Computed values

Q: What does ωB97M-V//ωB97X-D3(BJ) give for the Mo(CO)5⁺ + PF3 + 2e⁻ channel in electron ionization of gas-phase Mo(CO)5(PF3) (remark: not checked against measurements; far from the other functionals)?
A: The thermochemical threshold energy at 0 K is 9.45 eV.

Task: estimate the r2SCAN-D4//ωB97X-D3(BJ) result for the gas-phase EI fragmentation MoF5(OH) + e⁻ → [MoF4(OH)]⁺ + F + 2e⁻ (remark: not checked against measurements; a structure keeps a stray imaginary mode).
Answer: thermochemical threshold energy at 0 K 13.11 eV

Q: What does PBE0-D3(BJ)//ωB97X-D3(BJ) give for the gas-phase dissociative ionization e⁻ + Zr(OMe)3(SMe) → Zr(OMe)2(SMe) + OCH3⁺ (rearranged) + 2 e⁻ (remark: not checked against measurements)?
A: The thermochemical threshold energy at 0 K is 12.08 eV.

Task: estimate the B2GP-PLYP-D3(BJ)//ωB97X-D3(BJ) result for the gas-phase dissociative ionization e⁻ + Zr(MeCp)2Me(OMe) → Zr(MeCp)2(OMe)⁺ + CH3 + 2 e⁻ (remark: not checked against measurements).
Answer: thermochemical threshold energy at 0 K 7.88 eV

Q: What does B2GP-PLYP-D3(BJ)//ωB97X-D3(BJ) give for the gas-phase dissociative electron attachment e⁻ + ZnEt(NH2) → Zn(NH2)⁻ + C2H5 (remark: not checked against measurements)?
A: The thermochemical threshold energy at 0 K is 1.76 eV.

Q: What does ωB97M-V//ωB97X-D3(BJ) give for the gas-phase ion-pair formation e⁻ + NH2I → NH2⁺ + I⁻ + e⁻ (remark: not checked against measurements)?
A: The thermochemical threshold energy at 0 K is 9.94 eV.

Q: What does ωB97M-V//ωB97X-D3(BJ) give for the electron-induced dipolar dissociation of gaseous BClI2 into Cl⁻ and BI2⁺ (remark: not checked against measurements)?
A: The thermochemical threshold energy at 0 K is 8.21 eV.

Task: estimate the PBE0-D3(BJ)//ωB97X-D3(BJ) result for the gas-phase electron-impact dissociative ionization PbCl4 + e⁻ → Cl⁺ + PbCl3 + 2e⁻ (remark: not checked against measurements).
Answer: thermochemical threshold energy at 0 K 15.45 eV

Q: What does B2GP-PLYP-D3(BJ)//ωB97X-D3(BJ) give for the reaction ZrHCl(g) + e⁻ → ZrCl(g) + H⁻(g) (remark: not checked against measurements; a ground state's spin is unsure)?
A: The thermochemical threshold energy at 0 K is 2.57 eV.

Task: estimate the PBE0-D3(BJ)//ωB97X-D3(BJ) result for Ir–F bond scission on electron attachment to gas-phase IrF giving Ir⁻ and neutral F (remark: not checked against measurements; includes a large, rough spin-orbit shift).
Answer: thermochemical threshold energy at 0 K 2.53 eV

Task: estimate the CCSD(T)//ωB97X-D3(BJ) result for the gas-phase dissociative ionization e⁻ + Se(OMe)2 → Se(OMe)⁺ + OCH3 + 2 e⁻ (remark: not checked against measurements).
Answer: thermochemical threshold energy at 0 K 11.25 eV

Q: What does B2GP-PLYP-D3(BJ)//ωB97X-D3(BJ) give for the gas-phase dissociative electron attachment e⁻ + As(vinyl) → As⁻ + C2H3 (remark: not checked against measurements)?
A: The thermochemical threshold energy at 0 K is 2.12 eV.

Q: What does r2SCAN-D4//ωB97X-D3(BJ) give for the gas-phase dipolar dissociation e⁻ + SrBr → Sr⁺ + Br⁻ + e⁻ (remark: not checked against measurements)?
A: The thermochemical threshold energy at 0 K is 6.13 eV.

Q: What does B2GP-PLYP-D3(BJ)//ωB97X-D3(BJ) give for the dissociative (e,2e) ionization of gas-phase SiH(CF3) to CF3⁺ and neutral SiH (remark: not checked against measurements)?
A: The thermochemical threshold energy at 0 K is 12.00 eV.

Task: estimate the r2SCAN-D4//ωB97X-D3(BJ) result for the F-loss channel forming InHCl⁻ in DEA to gaseous InHFCl (remark: not checked against measurements).
Answer: thermochemical threshold energy at 0 K 2.65 eV

Q: What does B2GP-PLYP-D3(BJ)//ωB97X-D3(BJ) give for the gas-phase dissociative electron attachment e⁻ + SiCl(NMe2) → SiCl + NMe2⁻ (remark: not checked against measurements)?
A: The thermochemical threshold energy at 0 K is 3.59 eV.